DFT results

Mn2FeGaAl2 (space group Amm2); r²SCAN; largest site-resolved magnetic moment: 3.26 μB; volume magnetization μ_0M: 0.00 T; magnitude of the spin polarisation P at the Fermi energy: 0.00 %; energy gain of the FM state over the most stable alternative spin configuration: -68 meV per magnetic atom
Mg3Ru(SO4)4 (space group C2/m); HSE06; magnetic moment: 0.00 μB per atom